DFT results

| compound | symmetry | case | functional | remark | result | expt. |
|---|---|---|---|---|---|---|
| cesium potassium cadmium fluoride CsK<sub>2</sub>CdF<sub>5</sub> | #71 | neutral Vac<sub>F</sub> defect (next to 2 Cd), 36 atoms per supercell | DFT (PBEsol) | - | computed largest spacing between adjacent energy levels near the Fermi level 2.896 eV; computed highest occupied to lowest unoccupied eigenvalue gap 0.386 eV | - |
| zirconium tungsten nitride Zr<sub>3</sub>WN<sub>6</sub> | #36 | Mo<sub>W</sub> defect, 1 out of 4 | DFT (LDA) | - | computed largest spacing between adjacent energy levels near the Fermi level 1.540 eV; computed highest occupied to lowest unoccupied eigenvalue gap 1.540 eV | - |
| Ba4N2FBr | R-3m | As substituting for N, 1 in 8 | GW (G₀W₀@r2SCAN) | - | computed largest spacing between adjacent energy levels near the Fermi level 1.687 eV; computed highest occupied to lowest unoccupied eigenvalue gap 1.687 eV | - |
| cadmium zinc telluride Cd<sub>3</sub>Zn<sub>5</sub>Te<sub>8</sub> | #160 | neutral Vac<sub>Te</sub> defect (site 1 of 8), 48 atoms per supercell | DFT (PBEsol) | - | computed largest spacing between adjacent energy levels near the Fermi level 0.857 eV; computed highest occupied to lowest unoccupied eigenvalue gap 0.857 eV | - |
| 4M-yttrium selenide fluoride | - | Sb<sub>Se</sub> defect (site 4 of 4), 1 out of 16 | hybrid DFT (HSE06) | doubtful: the run may have ended in a false, metastable or unconverged electronic or spin state | computed largest spacing between adjacent energy levels near the Fermi level 1.601 eV; computed highest occupied to lowest unoccupied eigenvalue gap 0.000 eV | - |
| YGaO3 | C2/c | S substituting for O (site 1 of 3), 1 in 24 | hybrid DFT (HSE06) | - | computed largest spacing between adjacent energy levels near the Fermi level 4.495 eV; computed highest occupied to lowest unoccupied eigenvalue gap 4.495 eV | - |
| AlAg<sub>2</sub>AsS<sub>4</sub> | #1 | Ge<sub>As</sub> defect, 1 out of 4 | DSH | doubtful | computed largest spacing between adjacent energy levels near the Fermi level 0.894 eV; computed highest occupied to lowest unoccupied eigenvalue gap 0.894 eV | - |
| Sc3InAl2N6 | Pm | Ca substituting for Sc (site 2 of 3), 1 in 12 | hybrid DFT (HSE06) | - | computed largest spacing between adjacent energy levels near the Fermi level 2.330 eV; computed highest occupied to lowest unoccupied eigenvalue gap 0.000 eV | - |
| AgGaSe2O8 | C2/m | - | RS-DDH | - | computed largest spacing between adjacent energy levels near the Fermi level 4.419 eV; computed highest occupied to lowest unoccupied eigenvalue gap 4.419 eV | - |
| strontium bismuth hafnium oxide SrBi<sub>2</sub>HfO<sub>6</sub> | #146 | neutral Li<sub>i</sub> defect, 30 atoms per supercell | DD-RSH-CAM | doubtful: a hybrid seldom loses a moment, so this one has probably kept a false state from its start | computed largest spacing between adjacent energy levels near the Fermi level 2.355 eV; computed highest occupied to lowest unoccupied eigenvalue gap 0.000 eV; net spin magnetic moment per cell 0.000 Bohr magnetons; largest local magnetic moment (spin contribution) 0.000 Bohr magnetons | - |
| ThOPo | #129 | I<sub>Po</sub> defect, 1 out of 8 | hybrid DFT (HSE06) | - | computed largest spacing between adjacent energy levels near the Fermi level 0.961 eV; computed highest occupied to lowest unoccupied eigenvalue gap 0.000 eV | - |
| Na2CdSnBr6 | R3 | - | DFT (PBEsol) | - | computed largest spacing between adjacent energy levels near the Fermi level 2.074 eV; computed highest occupied to lowest unoccupied eigenvalue gap 2.074 eV | - |
| LiLuNiSn | F-43m | Sr substituting for Lu, 1 in 8 | hybrid DFT (HSE06) | - | computed largest spacing between adjacent energy levels near the Fermi level 0.438 eV; computed highest occupied to lowest unoccupied eigenvalue gap 0.000 eV | - |
| BaHAt | #129 | neutral Vac<sub>H</sub> defect, 24 atoms per supercell | r2SCAN+rVV10 | - | computed largest spacing between adjacent energy levels near the Fermi level 1.889 eV; computed highest occupied to lowest unoccupied eigenvalue gap 0.957 eV | - |
| chalcopyrite ZnGeP2 | I-42d | Se substituting for Ge, 6.25% Se | DD-r2SCANH | - | computed largest spacing between adjacent energy levels near the Fermi level 1.206 eV; computed highest occupied to lowest unoccupied eigenvalue gap 1.206 eV | undoped ZnGeP2 (I-42d): band gap = 2.2 eV |
| Ga<sub>2</sub>SSe<sub>2</sub> | #44 | neutral Vac<sub>Se</sub> defect, 45 atoms per supercell | DFT (PBEsol) | - | computed largest spacing between adjacent energy levels near the Fermi level 1.293 eV; computed highest occupied to lowest unoccupied eigenvalue gap 1.293 eV | - |
| Cd<sub>5</sub>S<sub>3</sub>Se<sub>2</sub> | #8 | Te<sub>S</sub> defect (site 1 of 2), 1 out of 9 | MS-B86bl | - | computed largest spacing between adjacent energy levels near the Fermi level 1.050 eV; computed highest occupied to lowest unoccupied eigenvalue gap 1.050 eV | - |
| rubidium calcium cadmium fluoride Rb<sub>2</sub>CaCdF<sub>6</sub> | #225 | neutral Ca<sub>i</sub> defect, 40 atoms per supercell | hybrid DFT (HSE06) | - | computed largest spacing between adjacent energy levels near the Fermi level 5.879 eV; computed highest occupied to lowest unoccupied eigenvalue gap 0.519 eV; net spin magnetic moment per cell 0.000 Bohr magnetons; largest local magnetic moment (spin contribution) 0.000 Bohr magnetons | - |
| AlIn<sub>2</sub>PAs<sub>2</sub> | #119 | Te<sub>As</sub> defect, 25% Te doping | hybrid DFT (HSE06) | - | computed largest spacing between adjacent energy levels near the Fermi level 0.781 eV; computed highest occupied to lowest unoccupied eigenvalue gap 0.000 eV | - |
| calcium tin sulfide CaSn<sub>2</sub>S<sub>5</sub> | #59 | - | RS-DDH | - | computed largest spacing between adjacent energy levels near the Fermi level 2.583 eV; computed highest occupied to lowest unoccupied eigenvalue gap 2.583 eV | - |
| Y3Sc5N8 | C2/m | As substituting for N (site 1 of 4), 1 in 16 | hybrid DFT (HSE06) | - | computed largest spacing between adjacent energy levels near the Fermi level 0.665 eV; computed highest occupied to lowest unoccupied eigenvalue gap 0.665 eV | - |
| Ba<sub>3</sub>Se<sub>2</sub>Po | #164 | neutral Se<sub>Po</sub> defect, 24 atoms per supercell | DD-RSH-CAM | - | computed largest spacing between adjacent energy levels near the Fermi level 2.764 eV; computed highest occupied to lowest unoccupied eigenvalue gap 2.764 eV | - |
| lithium niobium oxide Li<sub>2</sub>NbO<sub>3</sub> | #12 | - | DD-r2SCANH | - | computed largest spacing between adjacent energy levels near the Fermi level 2.565 eV; computed highest occupied to lowest unoccupied eigenvalue gap 2.232 eV | - |
| MoW<sub>3</sub>S<sub>2</sub>Se<sub>6</sub> | #8 | - | HSE06+D3(BJ) | - | computed largest spacing between adjacent energy levels near the Fermi level 1.450 eV; computed highest occupied to lowest unoccupied eigenvalue gap 1.450 eV | - |
| SiGe | #59 | - | hybrid DFT (HSE06) | - | computed largest spacing between adjacent energy levels near the Fermi level 0.721 eV; computed highest occupied to lowest unoccupied eigenvalue gap 0.721 eV | Si0.5Ge0.5 (alloy, amorphous): optical gap = 1.43 eV (film, hydrogenated a-Si,Ge:H, about 50 at.% Ge, magnetron sputtered, Tauc plot) |
| indium gallium aluminum arsenide InGaAlAs<sub>3</sub> | #5 | Bi<sub>As</sub> defect (next to 1 Al, 1 Ga and 2 In), 1 out of 18 | hybrid DFT (HSE06) | - | computed largest spacing between adjacent energy levels near the Fermi level 1.047 eV; computed highest occupied to lowest unoccupied eigenvalue gap 1.047 eV | - |
| indium aluminum sulfide InAlS<sub>3</sub> | #12 | - | r2SCAN+D3(BJ) | - | computed largest spacing between adjacent energy levels near the Fermi level 1.881 eV; computed highest occupied to lowest unoccupied eigenvalue gap 1.881 eV | - |
| SiO2 | C2/m | - | hybrid DFT (HSE06) | - | computed largest spacing between adjacent energy levels near the Fermi level 7.336 eV; computed highest occupied to lowest unoccupied eigenvalue gap 7.336 eV | SiO2 (phase not stated): band gap = 9.0 eV (300 K) |
| beryllium cadmium zinc sulfide BeCdZn<sub>2</sub>S<sub>4</sub> | #8 | - | DD-r2SCANH | - | computed largest spacing between adjacent energy levels near the Fermi level 3.636 eV; computed highest occupied to lowest unoccupied eigenvalue gap 3.636 eV | - |
| Cd<sub>3</sub>Mg<sub>3</sub>Se<sub>2</sub>Te<sub>4</sub> | #156 | - | mBJ | - | computed largest spacing between adjacent energy levels near the Fermi level 1.964 eV; computed highest occupied to lowest unoccupied eigenvalue gap 1.964 eV | - |
| SbBrCl<sub>3</sub> | #1 | neutral Vac<sub>Cl</sub> defect (site 4 of 6), 30 atoms per supercell | rVV10 | - | computed largest spacing between adjacent energy levels near the Fermi level 1.417 eV; computed highest occupied to lowest unoccupied eigenvalue gap 0.181 eV | - |
| Al<sub>4</sub>NP<sub>3</sub> | #38 | - | hybrid DFT (HSE06) | - | computed largest spacing between adjacent energy levels near the Fermi level 0.415 eV; computed highest occupied to lowest unoccupied eigenvalue gap 0.415 eV | - |